At the r2SCAN level, a complex of silicon-site phosphorus and silicon-site magnesium in α-quartz SiO2 (space group P3221, trigonal) (net spin 0 μB at charge +1 and 1 μB at charge 0, in a metastable form at charge 0) (remark: it has rearranged away from the named sites; the spin is unsure; one charge would lose its carrier to a band; from an extrapolated curve; such values missed their lab check) shows a lattice relaxation energy in charge state +1, starting from the relaxed structure of charge state 0 of 0.56 eV.